First-principles data

SbAlAs<sub>2</sub> (space group P3m1) | r2SCAN meta-GGA | formation energy per atom: -0.1 eV/atom
MgZnSn<sub>2</sub>Sb<sub>4</sub> (space group I-4) | r²SCAN+rVV10 | formation energy per atom: -0.1 eV/atom
C<sub>22</sub>H<sub>12</sub>Se<sub>4</sub> (space group P-1) | PET-OMat-S+D3(BJ) (machine-learned potential) | formation energy per atom: 0.1 eV/atom
Mg<sub>3</sub>Y<sub>2</sub>CuAu (space group C2), C2 configuration | HSE06 hybrid DFT (remark: doubtful: it includes the strain energy of another functional's geometry) | formation energy per atom: -0.3 eV/atom
Na<sub>2</sub>Bi<sub>2</sub>O<sub>2</sub>SSe (space group Cm) | DFT (PBEsol) (remark: doubtful: it relaxed to a cell whose proportions differ from the given one's by over 8%) | formation energy per atom: -1.0 eV/atom
Ta4V6GeSi (space group P-3m1) | MS2 (remark: doubtful: it includes the strain energy of another functional's geometry) | formation energy per atom: -0.3 eV/atom
Sn<sub>3</sub>Si<sub>4</sub>Ge<sub>7</sub> (space group R3m), R3m site ordering, fraction of unlike pairs = 14% | BLYP (remark: doubtful: it includes the strain energy of another functional's geometry) | formation energy per atom: 0.1 eV/atom
Tl2SnSe3 (space group P-1) | optB88-vdW (remark: doubtful: it includes the strain energy of another functional's geometry) | formation energy per atom: -0.4 eV/atom
Sb<sub>4</sub>S<sub>3</sub>Se<sub>2</sub>Te (space group P3m1) | r²SCAN+D3(BJ) (remark: doubtful: it includes the strain energy of another functional's geometry) | formation energy per atom: -0.3 eV/atom
PdAlSn (space group R3m) | r2SCAN meta-GGA | formation energy per atom: -0.2 eV/atom
UPdGa (space group P-62m) | HSE06 hybrid DFT (remark: doubtful: it includes the strain energy of another functional's geometry) | formation energy per atom: -0.8 eV/atom
HgHF (space group P4/nmm) | PBEsol+D3 | formation energy per atom: -0.4 eV/atom